Computed values

We ran r2SCAN on Sr2Cu4AuSb3 in P-4m2 and found that its electrons per atom (filled shells, Cu 3d) is 9.8, its band centre from the Fermi level (filled shells, Cu 3d) is -3.13 eV, its electrons per atom (filled shells, Au 5d) is 9.8, its band centre from the Fermi level (filled shells, Au 5d) is -4.79 eV, its electrons per atom (filled shells, Sb 5s) is 1.7 and its band centre from the Fermi level (filled shells, Sb 5s) is -9.86 eV.

We ran r²SCAN+rVV10 on C15H19CuN3O2 in P-1 and found that its electrons per atom (filled shells, N 2p) is 3.3, its band centre from the valence band top (filled shells, N 2p) is -5.74 eV, its electrons per atom (filled shells, H 1s) is 0.7, its band centre from the valence band top (filled shells, H 1s) is -6.41 eV, its electrons per atom (filled shells, Cu 3d) is 9.3 and its band centre from the valence band top (filled shells, Cu 3d) is -2.89 eV.

When Ca3Al2(SeO3)6 in R-3c is calculated with r2SCAN, the electrons per atom (filled shells, Al 3p) is 0.7, the band centre from the valence band top (filled shells, Al 3p) is -4.95 eV, the electrons per atom (filled shells, Se 4p) is 2.1, the band centre from the valence band top (filled shells, Se 4p) is -4.92 eV, the electrons per atom (filled shells, O 2p) is 5.0 and the band centre from the valence band top (filled shells, O 2p) is -2.78 eV.

We ran r2SCAN on Ca3LaSn2 in Pmc2_1 and found that its electrons per atom (filled shells, Sn 5p) is 4.0 and its band centre from the Fermi level (filled shells, Sn 5p) is -1.69 eV.

When BaIn2(P2O7)2 in C2/c is calculated with r2SCAN, the electrons per atom (filled shells, P 3p) is 1.1, the band centre from the valence band top (filled shells, P 3p) is -5.03 eV, the electrons per atom (filled shells, O 2p) is 5.0 and the band centre from the valence band top (filled shells, O 2p) is -2.61 eV.

We ran r²SCAN+rVV10 on C10H20Cl2N2O2Si2 in P21/c and found that its electrons per atom (filled shells, N 2p) is 3.1, its band centre from the valence band top (filled shells, N 2p) is -4.78 eV, its electrons per atom (filled shells, H 1s) is 0.7, its band centre from the valence band top (filled shells, H 1s) is -5.08 eV, its electrons per atom (filled shells, Si 3p) is 1.7 and its band centre from the valence band top (filled shells, Si 3p) is -3.85 eV.

We ran r2SCAN on CaCo2GeAs in I4mm and found that its electrons per atom (filled shells, Co 3d) is 8.0, its band centre from the Fermi level (filled shells, Co 3d) is -1.95 eV, its electrons per atom (filled shells, Ge 4s) is 1.5, its band centre from the Fermi level (filled shells, Ge 4s) is -9.21 eV, its electrons per atom (filled shells, Ge 4p) is 3.3 and its band centre from the Fermi level (filled shells, Ge 4p) is -3.52 eV.

We ran r2SCAN on Ba5Rh in Pmma and found that its electrons per atom (filled shells, Ba 5p) is 6.0, its band centre from the Fermi level (filled shells, Ba 5p) is -14.42 eV, its electrons per atom (filled shells, Rh 4d) is 9.1 and its band centre from the Fermi level (filled shells, Rh 4d) is -1.63 eV.

We ran r2SCAN on V2CrPtN in P4/mmm and found that its electrons per atom (filled shells, N 2p) is 4.2 and its band centre from the Fermi level (filled shells, N 2p) is -6.11 eV.

We ran r²SCAN+rVV10 on C2H8CdN4O8Re2S2 in P2_1/c and found that its electrons per atom (filled shells, S 3p) is 4.5 and its band centre from the valence band top (filled shells, S 3p) is -1.34 eV.

When C6H8N2O6 in P-1 is calculated with r²SCAN+rVV10, the electrons per atom (filled shells, C 2p) is 2.2, the band centre from the valence band top (filled shells, C 2p) is -5.03 eV, the electrons per atom (filled shells, H 1s) is 0.5, the band centre from the valence band top (filled shells, H 1s) is -6.37 eV, the electrons per atom (filled shells, O 2p) is 4.8 and the band centre from the valence band top (filled shells, O 2p) is -3.24 eV.

We ran r²SCAN+rVV10 on TbFe(CN)6·4H2O in Cmcm and found that its electrons per atom (filled shells, O 2p) is 5.0, its band centre from the valence band top (filled shells, O 2p) is -4.36 eV, its electrons per atom (filled shells, N 2p) is 3.6, its band centre from the valence band top (filled shells, N 2p) is -3.06 eV, its electrons per atom (filled shells, H 1s) is 0.4 and its band centre from the valence band top (filled shells, H 1s) is -7.46 eV.

When C12H16Cl4N2O6Pd in P-1 is calculated with r²SCAN+rVV10, the electrons per atom (filled shells, N 2p) is 2.9, the band centre from the valence band top (filled shells, N 2p) is -6.77 eV, the electrons per atom (filled shells, H 1s) is 0.5, the band centre from the valence band top (filled shells, H 1s) is -6.97 eV, the electrons per atom (filled shells, Pd 4d) is 8.8 and the band centre from the valence band top (filled shells, Pd 4d) is -1.39 eV.

When Ni2Ga2Ge in P-3m1 is calculated with r2SCAN, the electrons per atom (filled shells, Ni 3d) is 8.9, the band centre from the Fermi level (filled shells, Ni 3d) is -2.67 eV, the electrons per atom (filled shells, Ga 4s) is 1.1, the band centre from the Fermi level (filled shells, Ga 4s) is -7.56 eV, the electrons per atom (filled shells, Ga 4p) is 2.2 and the band centre from the Fermi level (filled shells, Ga 4p) is -4.68 eV.

We ran r2SCAN on Hf3Zr2Rh3 in Immm and found that its electrons per atom (filled shells, Hf 5d) is 2.8, its band centre from the Fermi level (filled shells, Hf 5d) is -2.90 eV, its electrons per atom (filled shells, Zr 4d) is 3.2, its band centre from the Fermi level (filled shells, Zr 4d) is -1.74 eV, its electrons per atom (filled shells, Rh 4d) is 8.3 and its band centre from the Fermi level (filled shells, Rh 4d) is -3.33 eV.

We ran r2SCAN on CrTiO4(SO4) in P1 and found that its electrons per atom (filled shells, O 2p) is 4.7 and its band centre from the valence band top (filled shells, O 2p) is -2.64 eV.

We ran r2SCAN on ScNiPt6 in P4/mmm and found that its electrons per atom (filled shells, Sc 3d) is 1.9, its band centre from the Fermi level (filled shells, Sc 3d) is -3.14 eV, its electrons per atom (filled shells, Ni 3d) is 8.6, its band centre from the Fermi level (filled shells, Ni 3d) is -2.41 eV, its electrons per atom (filled shells, Pt 5d) is 8.9 and its band centre from the Fermi level (filled shells, Pt 5d) is -3.47 eV.

When K3Tb2ErS6 in C2/m is calculated with r²SCAN+rVV10, the electrons per atom (filled shells, K 3p) is 6.0, the band centre from the valence band top (filled shells, K 3p) is -12.74 eV, the electrons per atom (filled shells, Tb 5d) is 1.8, the electrons per atom (filled shells, Er 5d) is 1.8, the electrons per atom (filled shells, S 3p) is 4.9 and the band centre from the valence band top (filled shells, S 3p) is -1.47 eV.

We ran r²SCAN+rVV10 on RbBiHgCl6 in P-31c and found that its electrons per atom (filled shells, Rb 4p) is 6.0, its band centre from the valence band top (filled shells, Rb 4p) is -8.57 eV, its electrons per atom (filled shells, Bi 6s) is 2.0, its band centre from the valence band top (filled shells, Bi 6s) is -8.61 eV, its electrons per atom (filled shells, Bi 6p) is 1.8 and its electrons per atom (filled shells, Hg 5d) is 10.

When BaNiScS3 in Cmcm is calculated with r2SCAN, the electrons per atom (filled shells, Ba 5p) is 6.0, the band centre from the Fermi level (filled shells, Ba 5p) is -13.48 eV, the electrons per atom (filled shells, Ni 3d) is 8.7, the band centre from the Fermi level (filled shells, Ni 3d) is -2.04 eV, the electrons per atom (filled shells, Sc 3d) is 1.7 and the electrons per atom (filled shells, S 3p) is 5.0.

We ran r2SCAN on Ti5NbIn2 in I4/mmm and found that its electrons per atom (filled shells, In 5p) is 2.6 and its band centre from the Fermi level (filled shells, In 5p) is -2.52 eV.

When C10H10Cl2O3 in P2_1 is calculated with r²SCAN+rVV10, the electrons per atom (filled shells, Cl 3p) is 5.1 and the band centre from the valence band top (filled shells, Cl 3p) is -2.84 eV.

We ran r2SCAN on BiTiSbO6 in P-31c and found that its electrons per atom (filled shells, Sb 5s) is 0.7, its band centre from the valence band top (filled shells, Sb 5s) is -8.31 eV, its electrons per atom (filled shells, Sb 5p) is 1.0, its band centre from the valence band top (filled shells, Sb 5p) is -5.27 eV, its electrons per atom (filled shells, O 2p) is 5.0 and its band centre from the valence band top (filled shells, O 2p) is -3.13 eV.

We ran r2SCAN on Ba6PtAgIn in P312 and found that its electrons per atom (filled shells, In 5s) is 1.8, its band centre from the Fermi level (filled shells, In 5s) is -5.09 eV, its electrons per atom (filled shells, In 5p) is 3.2 and its band centre from the Fermi level (filled shells, In 5p) is -0.86 eV.

We ran r²SCAN+rVV10 on Cs2Au3Sb4 in Fmmm and found that its electrons per atom (filled shells, Sb 5p) is 3.7 and its band centre from the Fermi level (filled shells, Sb 5p) is -2.59 eV.

When La2GeI2 in R-3m is calculated with r²SCAN+rVV10, the electrons per atom (filled shells, La 5d) is 1.9, the electrons per atom (filled shells, La 4f) is 0.2, the band centre from the valence band top (filled shells, La 4f) is -1.03 eV, the electrons per atom (filled shells, Ge 4s) is 1.4, the band centre from the valence band top (filled shells, Ge 4s) is -6.80 eV and the electrons per atom (filled shells, Ge 4p) is 3.3.

We ran r²SCAN+rVV10 on Ba5P9 in Fdd2 and found that its electrons per atom (filled shells, Ba 5p) is 6.0, its band centre from the Fermi level (filled shells, Ba 5p) is -13.70 eV, its electrons per atom (filled shells, P 3p) is 4.0 and its band centre from the Fermi level (filled shells, P 3p) is -3.37 eV.

When C10H11CoNO8 in P21 is calculated with r²SCAN+rVV10, the electrons per atom (filled shells, C 2p) is 2.3, the band centre from the valence band top (filled shells, C 2p) is -6.15 eV, the electrons per atom (filled shells, O 2p) is 4.7 and the band centre from the valence band top (filled shells, O 2p) is -5.22 eV.

We ran r2SCAN on ThFe2SiC in Cmcm and found that its electrons per atom (filled shells, Th 6d) is 2.7, its electrons per atom (filled shells, Th 5f) is 0.6, its band centre from the Fermi level (filled shells, Th 5f) is -2.23 eV, its electrons per atom (filled shells, Fe 3d) is 6.7, its band centre from the Fermi level (filled shells, Fe 3d) is -2.91 eV and its electrons per atom (filled shells, Si 3p) is 3.1.

When BaRu3O9 in P2_1/m is calculated with r2SCAN, the electrons per atom (filled shells, Ba 5p) is 5.9, the band centre from the Fermi level (filled shells, Ba 5p) is -11.04 eV, the electrons per atom (filled shells, Ru 4d) is 5.6, the band centre from the Fermi level (filled shells, Ru 4d) is -4.76 eV, the electrons per atom (filled shells, O 2p) is 4.8 and the band centre from the Fermi level (filled shells, O 2p) is -3.75 eV.

We ran r²SCAN+U on Ba2LaPuO6 in P2_1/c and found that its electrons per atom (filled shells, Ba 5p) is 5.9, its band centre from the valence band top (filled shells, Ba 5p) is -11.15 eV, its electrons per atom (filled shells, La 5d) is 1.3, its band centre from the valence band top (filled shells, La 5d) is -2.46 eV, its electrons per atom (filled shells, La 4f) is 0.3 and its band centre from the valence band top (filled shells, La 4f) is -1.52 eV.

We ran r2SCAN on Ba8Pd2PtAu in P2/m and found that its electrons per atom (filled shells, Ba 5p) is 6.0, its band centre from the Fermi level (filled shells, Ba 5p) is -14.39 eV, its electrons per atom (filled shells, Pd 4d) is 9.7, its band centre from the Fermi level (filled shells, Pd 4d) is -2.90 eV, its electrons per atom (filled shells, Pt 5d) is 9.5 and its band centre from the Fermi level (filled shells, Pt 5d) is -3.04 eV.